## amorphous InGaZnO₄ cooled from the melt at 3 K/ps, Zn atom (bonded to 4 O at 1.89 to 2.10 Å), defect-free, quenched sample 3
r2SCAN with semicore states results
remark: such values missed their lab check; a learned potential made the glass
C_Q(⁶⁷Zn): 24.8 MHz